Computed values

formula; case; method; remark; E_sol (ref. bulk In) [eV]; solution energy relative to an isolated In atom [eV]
In atom inserted into amorphous SiBCN containing 8% H; charge q = +3, EF − E_VBM = Eg/2, mean of the per-cell minimum-energy sites; r2SCAN+rVV10 on r2SCAN geometries; "not checked against measurements; the glass is a bond-switching model; the guest binds to a flaw of the glass in some cells; the glass settled further in some cells"; 2.33; -0.32